Computed values

Within r2SCAN on r2SCAN+rVV10 geometries, a surface Rh atom (bonded to H and 9 Rh, and to As of the adsorbate; 0.1 Å above the adsorbate-free surface's top heavy atom; one of 3 alike) beside reacted AsH3 (split into As (on Rh) and 3 × H (on Rh)) on bare Rh(111) (coverage 1.01 per nm²) (remark: other products may be lower) is found to have a Bader effective charge of rhodium in the ground state of -0.07 e and a final-state partial charge on Rh from Bader analysis, including the charge of the core hole of -0.18 e.